[rev-vdW-DF2] Sn3Br4I2 (P-3m1), +1% biaxial strain in the (0001) plane (remark: doubtful): orientationally averaged effective hole mass (harmonic average) = 1.319 m0
[HLE16] ordered Rb1.5Na0.5S (P-4m2): orientationally averaged effective hole mass (harmonic average) = 4.227 m0